Calculated properties

transition-state theory on HSE06-D3(BJ)//r2SCAN+rVV10 predicts that the reaction O-H* + HfCl4 → O-HfCl3* + HCl at a full inhibitor layer of butylphosphonic acid (bound by BuPO3H2 + OH* → PC4H10O3* + H2O; 3.3 per nm²), less one molecule per cell, on amorphous HfO2 surface with an OH density of 6.7 nm⁻² (lateral cell area 1.19 nm², under 10 Pa of gas) (remark: not checked against measurements; an unconfirmed saddle; one patch of a glass that a learned potential made; with estimated vibrations) has a Arrhenius activation energy of the reaction from the adsorbed state (250 °C) of 0.18 eV, a log10 of the rate constant of the reaction from the adsorbed state in s⁻¹ (250 °C) of 11.4 and a log10 of the reaction probability per collision (250 °C) of 0.0.

transition-state theory on ωB97M-V//r2SCAN+rVV10 gives the reaction O-H* + GaCl3 → O-GaCl2* + HCl at a full inhibitor layer of (dimethylamino)trimethylsilane (bound by SiMe3(NMe2) + H* → SiC3H9* + C2H7N; 2.7 per nm²), less one molecule per cell, on amorphous Al2O3 surface with an OH density of 7.2 nm⁻² (lateral cell area 1.11 nm², under 10 Pa of gas) (remark: not checked against measurements; from a constrained structure, not a true saddle; one patch of a glass that a learned potential made; the slab has a lower form; the true top may be higher; with estimated vibrations) a Arrhenius activation energy of the reaction from the adsorbed state (250 °C) of 1.36 eV, a log10 of the rate constant of the reaction from the adsorbed state in s⁻¹ (250 °C) of 0.0 and a log10 of the reaction probability per collision (250 °C) of 0.0.

transition-state theory on r2SCAN+rVV10 gives the reaction N-H* + HfCp2Me2 → N-Hf(C5H5)2Me* + CH4 (HfCp2Me2 = bis(cyclopentadienyl)dimethylhafnium) at a full inhibitor layer of butanal (bound by butanal → C4H8O*; 0.9 per nm²) on amorphous Si3N4 surface with 4.3 NH2 nm⁻² and 4.3 NH nm⁻² (lateral cell area 1.16 nm², under 10 Pa of gas) (remark: not checked against measurements; its edge-sharing tetrahedra may be unusually reactive; one patch of a glass that a learned potential made; the slab has a lower form; with estimated vibrations) a Arrhenius activation energy of the reaction from the adsorbed state (250 °C) of 0.87 eV, a log10 of the prefactor of the reaction from the adsorbed state in s⁻¹ (250 °C) of 10.9, a log10 of the rate constant of the reaction from the adsorbed state in s⁻¹ (250 °C) of 2.5, a log10 of the reverse rate constant in s⁻¹ (250 °C) of -7.1 and a log10 of the reaction probability per collision (250 °C) of -7.8.

transition-state theory on r2SCAN+rVV10 gives the reaction Mo(PhEt)2 → C16H19Mo* + H* (by C-H scission; Mo(PhEt)2 = bis(ethylbenzene)molybdenum) at a full inhibitor layer of pyridine (bound by pyridine → C5H4N* + ½ H2; 4.7 per nm²), less one molecule per cell, on bare W(110) surface (lateral cell area 1.48 nm², under 10 Pa of gas) (remark: not checked against measurements; a spectator ligand has slipped on or left its metal; other bonds change too; the inhibitors move aside, over an unknown barrier; with estimated vibrations) a Arrhenius activation energy of the reaction from the adsorbed state (250 °C) of 0.81 eV, a log10 of the prefactor of the reaction from the adsorbed state in s⁻¹ (250 °C) of 11.6, a log10 of the rate constant of the reaction from the adsorbed state in s⁻¹ (250 °C) of 3.9 and a log10 of the reverse rate constant in s⁻¹ (250 °C) of 4.6.

transition-state theory on HSE06-D3(BJ)//r2SCAN+rVV10 predicts that the reaction Ru(tmm)(CO)3 → Ru(tmm)(CO)2* + CO (Ru(tmm)(CO)3 = tricarbonyl(trimethylenemethane)ruthenium) at a full inhibitor layer of acetic acid (bound by AcOH + OH* → C2H3O2* + H2O; 0.7 per nm²) on SiOCH model surface of methylated a-SiO2 (2.8 Si-CH3/nm², 1.4 OH/nm²) (lateral cell area 1.45 nm², under 10 Pa of gas) (remark: not checked against measurements; an unconfirmed saddle; one patch of a glass that a learned potential made; the slab may have a lower form; with estimated vibrations) has a Arrhenius activation energy of the reaction from the adsorbed state (250 °C) of 1.76 eV, a log10 of the rate constant of the reaction from the adsorbed state in s⁻¹ (250 °C) of -3.8, a log10 of the reverse rate constant in s⁻¹ (250 °C) of 9.4 and a log10 of the reaction probability per collision (250 °C) of -16.8.

transition-state theory on optB88-vdW//r2SCAN+rVV10 predicts that the reaction Ru(tmm)(CO)3 → C7H5O3Ru* + H* (by C-H scission; Ru(tmm)(CO)3 = tricarbonyl(trimethylenemethane)ruthenium) at a full inhibitor layer of HCOOH (bound by HCOOH → CHO2* + ½ H2; 7.6 per nm²), less one molecule per cell, on bare Ru(0001) surface (lateral cell area 1.57 nm², under 10 Pa of gas) (remark: not checked against measurements; an unconfirmed saddle; the inhibitors move aside, over an unknown barrier; with estimated vibrations) has a Arrhenius activation energy of the reaction from the adsorbed state (250 °C) of 1.89 eV, a log10 of the rate constant of the reaction from the adsorbed state in s⁻¹ (250 °C) of -5.2, a log10 of the reverse rate constant in s⁻¹ (250 °C) of 11.2 and a log10 of the reaction probability per collision (250 °C) of -15.6.

transition-state theory on HSE06-D3(BJ)//r2SCAN+rVV10 gives the reaction EtOH → OEt* + H* (by O-H scission; EtOH = ethanol) on amorphous WO3 with 4.1 OH/nm² (model of the native oxide on W) (lateral cell area 1.46 nm², under 10 Pa of gas) (remark: r2SCAN+rVV10 missed its lab check on sticking probabilities; one patch of a glass that a learned potential made; with estimated vibrations) a Arrhenius activation energy of the reaction from the adsorbed state (250 °C) of 1.05 eV, a log10 of the rate constant of the reaction from the adsorbed state in s⁻¹ (250 °C) of 3.4, a log10 of the reverse rate constant in s⁻¹ (250 °C) of 5.0 and a log10 of the forward rate per site in s⁻¹, ignoring the reverse reaction (250 °C) of -2.7.

transition-state theory on rev-vdW-DF2//r2SCAN+rVV10 gives the reaction HfCpCl3 → Hf(C5H5)Cl2* + Cl* (HfCpCl3 = trichloro(cyclopentadienyl)hafnium) on clean (100)-oriented TiN surface (lateral cell area 1.16 nm², under 10 Pa of gas) (remark: this method missed its lab check on sticking probabilities) a Arrhenius activation energy of the reaction from the adsorbed state (250 °C) of 0.49 eV, a log10 of the rate constant of the reaction from the adsorbed state in s⁻¹ (250 °C) of 8.2, a log10 of the reverse rate constant in s⁻¹ (250 °C) of 8.8 and a log10 of the forward rate per site in s⁻¹, ignoring the reverse reaction (250 °C) of 4.1.

transition-state theory on r2SCAN+rVV10 gives the reaction C6H6N* + H2O → aniline + OH* at a full inhibitor layer of aniline (bound by aniline → C6H6N* + ½ H2; 2.6 per nm²) on bare Mo(110) surface (lateral cell area 1.54 nm², under 10 Pa of gas) (remark: this method missed its lab check on layers' densities and losses) a Arrhenius activation energy of the reaction from the adsorbed state (250 °C) of 1.15 eV, a log10 of the prefactor of the reaction from the adsorbed state in s⁻¹ (250 °C) of 9.8, a log10 of the rate constant of the reaction from the adsorbed state in s⁻¹ (250 °C) of -1.3, a log10 of the reverse rate constant in s⁻¹ (250 °C) of 9.0, a Arrhenius activation energy of desorption of the gaseous product (250 °C) of 1.64 eV and a log10 of the prefactor of desorption of the gaseous product in s⁻¹ (250 °C) of 20.6.

transition-state theory on rev-vdW-DF2//r2SCAN+rVV10 predicts that the reaction Hf(NMe2)4 → C8H23HfN4* + H* (by C-H scission; Hf(NMe2)4 = tetrakis(dimethylamido)hafnium) at a full inhibitor layer of methanethiol (bound by MeSH → CH3S* + ½ H2; 6.1 per nm²), less one molecule per cell, on bare Cu(111) (1.48 nm² cell, gas at 10 Pa) (remark: not checked against measurements; the inhibitors move aside, over an unknown barrier; with estimated vibrations) has a Arrhenius activation energy of the reaction from the adsorbed state (250 °C) of 0.60 eV, a log10 of the rate constant of the reaction from the adsorbed state in s⁻¹ (250 °C) of 7.3 and a log10 of the reaction probability per collision (250 °C) of -12.9.